First-principles data

According to r2SCAN meta-GGA, a tellurium-site vacancy complexed with a hydrogen interstitial defect in zinc-blende CdTe (charge -1, C2v symmetry, local vibrational mode: the highest of 3, an asymmetric Cd-H-Cd stretch) (remark: the cell may be too small) has a proportion of the vibrational mode's kinetic energy localised on the hydrogen of the defect of 1 and a vibration angle of the defect's H atom from a ⟨110⟩ direction of 0 °.
At the r2SCAN meta-GGA level, As on Ga's site next to C on As's site in zinc-blende GaAs (space group F-43m) (charge +1, C3v symmetry, local vibrational mode: the highest of 2, 2-fold degenerate) shows a proportion of the vibrational mode's kinetic energy localised on the carbon of the defect of 0.94.
According to r2SCAN meta-GGA, a titanium substitutional on hafnium complexed with a hydrogen interstitial defect in o-HfO2 (space group Pca21, orthorhombic) (charge -3, C1 symmetry, local vibrational mode: the 2nd highest of 3) has a proportion of the vibrational mode's kinetic energy localised on the hydrogen of the defect of 0.98.
According to r2SCAN meta-GGA, a boron substitutional on germanium complexed with an oxygen interstitial defect in zinc-blende SiGe (space group F-43m, cubic) (an ordered alloy, charge -1, Cs symmetry, local vibrational mode: the 11th highest of 11, in a phonon gap) has a kinetic energy distribution (KED) fraction for one silicon atom 1.59 Å from the defect's oxygen of 0.26, a proportion of the vibrational mode's kinetic energy localised on the oxygen of the defect of 0.13, a proportion of the vibrational mode's kinetic energy localised on the boron of the defect of 0.10, a mode kinetic energy fraction on the top contributor of 3 nearby Ge atoms of 0.06, a fractional contribution of a nearby germanium atom to the kinetic energy of the mode (2nd highest of 3 such contributions) of 0.06 and a normalised kinetic energy distribution (KED) weight of the Ge atom contributing 3rd most to the mode out of 3 nearby of 0.06.
According to r2SCAN meta-GGA, a phosphorus substitutional on nitrogen complexed with the gallium self-interstitial in wurtzite GaN (charge +1, C1 symmetry, local vibrational mode: the 3rd highest of 4 found about its light atoms, in a phonon gap) has a proportion of the vibrational mode's kinetic energy localised on the phosphorus of the defect of 0.72, a kinetic energy distribution (KED) fraction for one gallium atom 2.30 Å from the defect's phosphorus of 0.12, a kinetic energy distribution (KED) fraction for one gallium atom 2.25 Å from the defect's phosphorus of 0.09 and a polar angle θ of the displacement relative to c (defect P) of 73 °.
At the r2SCAN meta-GGA level, In on Ge's site next to interstitial F in diamond-cubic Ge (space group Fd-3m) (at the measured lattice, charge 0, C1 but nearly Cs symmetry, local vibrational mode: the 2nd highest of 2) (remark: the cell may be too small) shows a kinetic energy distribution (KED) fraction for one germanium atom 1.85 Å from the defect's fluorine of 0.32, a kinetic energy fraction of the mode localized on a Ge atom near the defect of 0.22, a proportion of the vibrational mode's kinetic energy localised on the fluorine of the defect of 0.18 and a mode kinetic energy fraction on In at 2.16 Å from the defect's F of 0.06.
According to r2SCAN meta-GGA, a carbon substitutional on arsenic complexed with a hydrogen interstitial defect in zinc-blende AlAs (charge 0, C3v symmetry, local vibrational mode: the 3rd highest of 9, a bend or wag of H across its bond to C, 2-fold degenerate) has a proportion of the vibrational mode's kinetic energy localised on the hydrogen of the defect of 0.56, a proportion of the vibrational mode's kinetic energy localised on the carbon of the defect of 0.21, a kinetic energy distribution (KED) fraction for the most strongly contributing of 3 Al atoms located 2.02 Å from the defect C of 0.07, a kinetic energy distribution (KED) fraction for the 2nd most contributing of 3 Al atoms located 2.02 Å from the defect C of 0.07 and a fraction of the mode's kinetic energy on an Al atom 2.02 Å from the defect's C (3rd largest fraction among 3 such atoms) of 0.07.
At the r2SCAN meta-GGA level, C on Si's site next to Mg on Si's site in 4H-SiC (space group P63mc) (4H polytype, charge -2, C1 symmetry, local vibrational mode: the 4th highest of 4, mostly of atoms other than the defect's C, in a phonon gap) shows a fraction of the mode's kinetic energy on one C atom 1.71 Å from the defect C atom of 0.34, a fraction of the mode's kinetic energy on one C atom 1.70 Å from the defect C atom of 0.30 and a proportion of the vibrational mode's kinetic energy localised on the carbon of the defect of 0.06.
According to r2SCAN meta-GGA, a copper substitutional on zinc complexed with a silicon substitutional on zinc in B4 ZnO (charge +1, C1 symmetry, local vibrational mode: the 6th highest of 6, mostly of atoms other than the defect's Si, in a phonon gap) has a mode kinetic energy fraction on O at 1.63 Å from the defect's Si of 0.26, a kinetic energy distribution (KED) fraction for the most strongly contributing of 3 O atoms located 1.67 Å from the defect Si of 0.21, a kinetic energy distribution (KED) fraction for the 2nd most contributing of 3 O atoms located 1.67 Å from the defect Si of 0.18, a proportion of the vibrational mode's kinetic energy localised on the silicon of the defect of 0.07, a kinetic energy fraction of the mode localized on a Zn atom near the defect of 0.06 and a fraction of the mode's kinetic energy on an O atom 1.67 Å from the defect's Si (3rd largest fraction among 3 such atoms) of 0.05.
According to r2SCAN meta-GGA, Mg on Zr's site next to Si on Zr's site in monoclinic ZrO2 (space group P21/c) (charge -2, C1 symmetry, local vibrational mode: the 2nd highest of 3, mainly a stretch of O-Si) (remark: the structure may be metastable in r2SCAN) has a mode kinetic energy fraction on O at 1.64 Å from the defect's Si of 0.62, a proportion of the vibrational mode's kinetic energy localised on the silicon of the defect of 0.27 and a mode kinetic energy fraction on O at 1.65 Å from the defect's Si of 0.02.
According to r2SCAN meta-GGA, a hydrogen interstitial defect in zinc-blende ZnTe (charge -1, C2v symmetry, local vibrational mode: the highest of 4, an asymmetric Zn-H-Zn stretch) has a proportion of the vibrational mode's kinetic energy localised on the hydrogen of the defect of 0.99 and a vibration angle of the defect's H atom from a ⟨110⟩ direction of 2 °.